DFT results

When Y on the Hf sublattice at the (100) twin boundary of monoclinic HfO2 (charge state -1, one solute atom per 1.10 nm²) is calculated with DD-PBE0 (remark: not checked against measurements; no finite-size charge correction), the lowest segregation energy, referenced to a substitutional site in bulk HfO2 (negative values favour segregation) is -0.07 eV.